First-principles data

Formula  System  Functional  Remark  Segregation energy ΔE_seg from a bulk Mo substitutional site (negative if bound) [eV]
Ge at a Σ = 13 (431)[-111] symmetric tilt GB in body-centred cubic Mo  substituting on the most open Mo site, one solute atom per 1.01 nm²  r²SCAN  this method missed its lab check  -0.16